DFT results

At the DFT (PBEsol) level, AgInSeTe [Cc] shows an enthalpy of formation of -0.29 eV atom⁻¹.